Calculated properties

| formula | space group | system | functional | result |
|---|---|---|---|---|
| Sc2In2GaN5 | R3m | uniaxially strained by +1% along [0001] | DFT-PBEsol | lattice constant a 3.181 Å; c 39.09 Å; crystallographic density Dx 6.678 g/cc; mean NN distance 2.235 Å; shortest In–neighbor distance in the first coordination shell 2.296 Å; longest In bond length in the first coordination shell 2.321 Å |
| zinc-blende FeN | F-43m | +1.5% biaxial strain in the (001) plane, other dimensions held | DFT-PBE | mean NN distance 1.852 Å; shortest Fe–neighbor distance in the first coordination shell 1.852 Å; longest Fe bond length in the first coordination shell 1.852 Å |